Calculated properties

compound & space group & case & functional & result \\
\hline
Ti2GaSeS2 & C2 & -1.2% uniaxial strain along [010] & PET-OMAD-S (machine-learned potential) & atomic volume 16.0 Å³/atom \\
rhombohedral ZrIn$_2$PbO$_6$ & R32, rhombohedral & - & r2SCAN meta-GGA & calculated smallest direct gap 2.526 eV \\